| compound | space group | system | functional | remark | result |
|---|---|---|---|---|---|
| zinc-blende ZnSe | - | H<sub>i</sub> defect, spin magnetic moments of 1 and 0 μB in charge states 0 and -1, respectively | r2SCAN | one charge is never the lowest (negative U); one vibration describes it poorly; from an extrapolated curve; such values missed their lab check | electron–phonon coupling strength (Huang–Rhys factor) in charge state 0, from the geometry of charge state -1 53 |
| β-silicon nitride | - | C<sub>Si</sub> defect, spin magnetic moments of 1 and 0 μB in charge states +1 and 0, respectively | HSE06 | one vibration describes it poorly; from an extrapolated curve; such values missed their lab check | electron–phonon coupling strength (Huang–Rhys factor) in charge state +1, from the geometry of charge state 0 28 |
| 4H-silicon carbide | P6<sub>3</sub>mc | H<sub>i</sub>-O<sub>C</sub> complex, C k-site, spin moment 1 μB at q = 0, 0 μB at q = -1, not the ground-state structure at q = 0 but a metastable one | DD-r2SCAN | one vibration describes it poorly; from an extrapolated curve; such values missed their lab check | electron–phonon coupling strength (Huang–Rhys factor) in charge state -1, from the geometry of charge state 0 19 |
| alpha-quartz SiO2 | P3221 | S on O's site next to interstitial H, net spin 0 μB at charge +1 and 1 μB at charge 0, in a metastable form at charge 0 | DD-r2SCAN | a lower electronic state was found; one charge is never the lowest (negative U); one vibration describes it poorly; such values missed their lab check | electron–phonon coupling strength (Huang–Rhys factor) in charge state +1, from the geometry of charge state 0 55; effective phonon energy ħΩ in charge state +1, along the +1/0 configuration coordinate 85 meV; electron–phonon coupling strength (Huang–Rhys factor) in charge state 0, from the geometry of charge state +1 42; effective phonon energy ħΩ in charge state 0, along the +1/0 configuration coordinate 51 meV; emission bandwidth at 0 K for hole capture by a center of charge 0 1.03 eV |
| hafnon (hafnium silicate) | - | N<sub>O</sub> defect, spin magnetic moments of 0 and 1 μB in charge states +1 and 0, respectively | HSE06 | one charge is never the lowest (negative U); the same atoms are lower as another defect; the spin is unsure; a lower electronic state was found; one vibration describes it poorly; such values missed their lab check | electron–phonon coupling strength (Huang–Rhys factor) in charge state +1, from the geometry of charge state 0 28; effective phonon energy ħΩ in charge state +1, along the +1/0 configuration coordinate 71 meV; electron–phonon coupling strength (Huang–Rhys factor) in charge state 0, from the geometry of charge state +1 130; effective phonon energy ħΩ in charge state 0, along the +1/0 configuration coordinate 35 meV |
| wurtzite GaN | P63mc | Ca on Ga's site next to P on N's site, net spin 0 μB at charge +3 and 1 μB at charge +2, in a metastable form at charge +2 | DD-r2SCAN | it has rearranged away from the named sites; one charge is never the lowest (negative U); the same atoms are lower as another defect; a lower electronic state was found; one vibration describes it poorly; such values missed their lab check | electron–phonon coupling strength (Huang–Rhys factor) in charge state +3, from the geometry of charge state +2 38; effective phonon energy ħΩ in charge state +3, along the +3/+2 configuration coordinate 42 meV; electron–phonon coupling strength (Huang–Rhys factor) in charge state +2, from the geometry of charge state +3 58; effective phonon energy ħΩ in charge state +2, along the +3/+2 configuration coordinate 37 meV |
| bixbyite In2O3 | Ia-3 | N on O's site next to interstitial H, net spin 1 μB at charge +3 and 0 μB at charge +2, in a metastable form at charge +3 | DD-r2SCAN | it has rearranged away from the named sites; one charge is never the lowest (negative U); the pair isn't bound at some charges; one vibration describes it poorly; such values missed their lab check | electron–phonon coupling strength (Huang–Rhys factor) in charge state +3, from the geometry of charge state +2 49; effective phonon energy ħΩ in charge state +3, along the +3/+2 configuration coordinate 23 meV; electron–phonon coupling strength (Huang–Rhys factor) in charge state +2, from the geometry of charge state +3 47; effective phonon energy ħΩ in charge state +2, along the +3/+2 configuration coordinate 28 meV; luminescence band width at 0 K for capture of an electron by the defect with charge +3 0.46 eV |
| zinc-blende GaAs | F-43m | S on As's site next to a vacancy of As, net spin 1 μB at charge +1 and 0 μB at charge 0 | r2SCAN | one charge is never the lowest (negative U); one vibration describes it poorly; from an extrapolated curve; such values missed their lab check | electron–phonon coupling strength (Huang–Rhys factor) in charge state +1, from the geometry of charge state 0 45 |
| wurtzite aluminum nitride | - | H<sub>i</sub>-Zn<sub>Al</sub> complex, spin-polarized, total moment 0 μB at charge state 0 and 1 μB at charge state -1, not the lowest-energy structure but a metastable one at charge state 0 | HSE06 | one charge is never the lowest (negative U); one vibration describes it poorly; from an extrapolated curve; such values missed their lab check | electron–phonon coupling strength (Huang–Rhys factor) in charge state -1, from the geometry of charge state 0 80 |
| zinc-blende gallium antimonide | F-43m | V<sub>Sb</sub> defect, spin magnetic moments of 1 and 0 μB in charge states 0 and -1, respectively | HSE06 | one charge is never the lowest (negative U); the same atoms are lower as another defect; one vibration describes it poorly; from an extrapolated curve; such values missed their lab check | electron–phonon coupling strength (Huang–Rhys factor) in charge state 0, from the geometry of charge state -1 51 |
| monoclinic gallium oxide | - | V<sub>O</sub>-Ti<sub>Ga</sub> complex, mean bond lengths 2.00 Å to the 6 O neighbours of the Ga site and 2.01 Å to the 4 Ga neighbours of the O site, net magnetization 1 μB at charge +2 and 0 μB at charge +1, metastable configuration of charge +1 | r2SCAN | one charge is never the lowest (negative U); it has rearranged away from the named sites; the pair isn't bound at some charges; one vibration describes it poorly; such values missed their lab check | electron–phonon coupling strength (Huang–Rhys factor) in charge state +2, from the geometry of charge state +1 18; effective phonon energy ħΩ in charge state +2, along the +2/+1 configuration coordinate 27 meV; effective phonon energy ħΩ in charge state +1, along the +2/+1 configuration coordinate 26 meV |
| magnesium oxide | Fm-3m | Pt<sub>Mg</sub> defect, spin magnetic moments of 1 and 0 μB in charge states -1 and -2, respectively | HSE06 | one vibration describes it poorly; such values missed their lab check | electron–phonon coupling strength (Huang–Rhys factor) in charge state -1, from the geometry of charge state -2 130; effective phonon energy ħΩ in charge state -1, along the -1/-2 configuration coordinate 16 meV; electron–phonon coupling strength (Huang–Rhys factor) in charge state -2, from the geometry of charge state -1 91; effective phonon energy ħΩ in charge state -2, along the -1/-2 configuration coordinate 18 meV |
| tetragonal SrTiO3 | I4/mcm | Au on Ti's site, net spin 1 μB at charge -2 and 0 μB at charge -3 | HSE06 | one charge is never the lowest (negative U); one vibration describes it poorly; depends on the cell's size; may include a distortion of the host itself; such values missed their lab check | electron–phonon coupling strength (Huang–Rhys factor) in charge state -2, from the geometry of charge state -3 79; effective phonon energy ħΩ in charge state -2, along the -2/-3 configuration coordinate 16 meV; electron–phonon coupling strength (Huang–Rhys factor) in charge state -3, from the geometry of charge state -2 86; effective phonon energy ħΩ in charge state -3, along the -2/-3 configuration coordinate 18 meV; emission bandwidth at 0 K for hole capture by a center of charge -3 0.42 eV |
| zinc-blende ZnS | F-43m | N on S's site, net spin 1 μB at charge 0 and 0 μB at charge -1 | r2SCAN | one vibration describes it poorly; one charge would lose its carrier to a band; from an extrapolated curve; such values missed their lab check | electron–phonon coupling strength (Huang–Rhys factor) in charge state 0, from the geometry of charge state -1 15 |
| A-type lanthanum oxide | - | Ti<sub>La</sub> defect, spin-polarized, total moment 1 μB at charge state 0 and 0 μB at charge state -1, not the lowest-energy structure but a metastable one at charge state 0 | DD-r2SCAN | the spin is unsure; a lower electronic state was found; one vibration describes it poorly; such values missed their lab check | electron–phonon coupling strength (Huang–Rhys factor) in charge state 0, from the geometry of charge state -1 39; effective phonon energy ħΩ in charge state 0, along the 0/-1 configuration coordinate 26 meV; electron–phonon coupling strength (Huang–Rhys factor) in charge state -1, from the geometry of charge state 0 73; effective phonon energy ħΩ in charge state -1, along the 0/-1 configuration coordinate 18 meV |
| α-alumina | R-3c | H<sub>i</sub>-Si<sub>Al</sub> complex, spin magnetic moments of 0 and 1 μB in charge states +2 and +1, respectively | r2SCAN | it has rearranged away from the named sites; one charge is never the lowest (negative U); the pair isn't bound at some charges; one vibration describes it poorly; from an extrapolated curve; such values missed their lab check | electron–phonon coupling strength (Huang–Rhys factor) in charge state +1, from the geometry of charge state +2 55 |
| monoclinic hafnium oxide | P2<sub>1</sub>/c | H<sub>i</sub>-Si<sub>Hf</sub> complex, spin magnetic moments of 1 and 0 μB in charge states 0 and -1, respectively | HSE06 | one charge is never the lowest (negative U); one vibration describes it poorly; such values missed their lab check | electron–phonon coupling strength (Huang–Rhys factor) in charge state 0, from the geometry of charge state -1 18; effective phonon energy ħΩ in charge state 0, along the 0/-1 configuration coordinate 128 meV; electron–phonon coupling strength (Huang–Rhys factor) in charge state -1, from the geometry of charge state 0 48; effective phonon energy ħΩ in charge state -1, along the 0/-1 configuration coordinate 54 meV |
| monoclinic ZrO2 | P21/c | Cd on Zr's site, net spin 0 μB at charge 0 and 1 μB at charge -1 | HISS | a lower electronic state was found; one charge is never the lowest (negative U); one vibration describes it poorly; such values missed their lab check | electron–phonon coupling strength (Huang–Rhys factor) in charge state 0, from the geometry of charge state -1 36; effective phonon energy ħΩ in charge state 0, along the 0/-1 configuration coordinate 93 meV; effective phonon energy ħΩ in charge state -1, along the 0/-1 configuration coordinate 31 meV |